Q: What does SevenNet-l3i5 (machine-learned potential) give for a 2D form of SnGe3Se4 (biaxial in-plane strain ε = +1.6%)?
A: The E_strain is 2.638 meV per atom and the mean in-plane stress (σ_xx + σ_yy)/2 (negative in compression) is 0.573 N/m.